Ta5Pd in Cmmm
functional: SCAN
density of electronic states g(E) within roughly 0.4 eV on either side of the Fermi level: 0.860 states/eV per atom

Pd2AgCu9Sn4 in Pm, Ni substituting for Cu (site 3 of 9), 1 in 18
functional: GGA-PBEsol
density of electronic states g(E) within roughly 0.4 eV on either side of the Fermi level: 0.326 states/eV per atom

Rh4MnSr2Sb3 in P-4m2, No. 115
functional: mBEEF
remark: not the ground state
density of electronic states g(E) within roughly 0.4 eV on either side of the Fermi level: 0.599 states/eV per atom
spin polarization ratio near the Fermi energy: -2.58 %
maximum local spin moment: 4.181 Bohr magnetons

WTaS3Se in Cm, No. 8, substitutional Sb impurity at the Ta site, doped with 16.7% antimony
functional: r²SCAN+D3(BJ)-ATM
density of electronic states g(E) within roughly 0.4 eV on either side of the Fermi level: 0.292 states/eV per atom

FePd2O6, Pt substituting for Pd in a sheet, 1 in 8
functional: GGA-PBEsol
density of electronic states g(E) within roughly 0.4 eV on either side of the Fermi level: 0.382 states/eV per atom
spin polarization ratio near the Fermi energy: -97.74 %
total spin moment ms of the cell: 8 Bohr magnetons
maximum local spin moment: 1.646 Bohr magnetons

Al4Pt3Sr2Ge in P-4m2, No. 115, substitutional Sn impurity at the Ge site, 1/4 substitution
functional: LDA (VWN)
density of electronic states g(E) within roughly 0.4 eV on either side of the Fermi level: 0.491 states/eV per atom

Zr3GaN2 in P63/mmc, C substituting for N, 1 in 12
functional: HSE
density of electronic states g(E) within roughly 0.4 eV on either side of the Fermi level: 0.366 states/eV per atom

Zn4PdBa2Ge3 in C222, No. 21, substitutional Ga impurity at the Zn site (site 1 of 3), 1/12 substitution
functional: HSE
density of electronic states g(E) within roughly 0.4 eV on either side of the Fermi level: 0.205 states/eV per atom

LaNi2Si2 in P4/nmm, neutral Si-on-Ni antisite (4-fold site), 30-atom cell
functional: vdW-DF3-opt1
density of electronic states g(E) within roughly 0.4 eV on either side of the Fermi level: 0.525 states/eV per atom

Ga2Zn2Au7 in Imm2, No. 44
functional: GGA-PBEsol
density of electronic states g(E) within roughly 0.4 eV on either side of the Fermi level: 0.281 states/eV per atom

TiN
functional: r²SCAN+rVV10
density of electronic states g(E) within roughly 0.4 eV on either side of the Fermi level: 0.396 states/eV per atom

Cu2NiSc3 in Cmmm, No. 65, neutral Sc-on-Cu antisite, supercell of 24 atoms
functional: EV93
density of electronic states g(E) within roughly 0.4 eV on either side of the Fermi level: 0.838 states/eV per atom